Simulation summary

With PBEsol on HSE06 geometries, we obtain for a pair made of the nitrogen vacancy and the hydrogen interstitial in wurtzite GaN (P6_3mc, No. 186) (charge +1, spin 1/2, about Cs symmetry, nucleus: Ga with 4 N at 1.94 to 1.95 Å, 3.12 Å from the atom with the most spin, mean of 2 alike) (remark: this charge is never the stable one; the sign means little, as η is near 1) a ⁶⁹Ga quadrupolar coupling constant CQ of 5.35 MHz.